DFT results

Compound & Space group & System & Method & Bulk resistivity at room temperature [μΩ-cm] & expt. \\
\hline
BaPtGa3 & I4mm, #107 & - & DFT-PBEsol & 25.7 & - \\
NbRu3Al2 & Cmmm & - & DFT-r2SCAN & 8.9 & - \\
Ta2AuAl & Cmm2, #35 & using the Ta2AuZn cell parameters & DFT-r2SCAN & 25.7 & - \\
NbTiPd2Cu2Al2 & P-4m2, #115 & - & DFT-PBEsol & 47.4 & - \\
YPt2Cu3 & Imm2, #44 & - & DFT-r2SCAN & 16.1 & - \\
TaNb2Mo5 & I4/mmm, #139 & - & DFT-r2SCAN & 4.7 & - \\
ScAlSi & P-62m & - & DFT-PBEsol & 60.2 & - \\
ZrAl & Pnma, #62 & - & DFT-PBEsol & 62.0 & ZrAl (Cmcm): resistivity = 105 μΩ cm (293 K) \\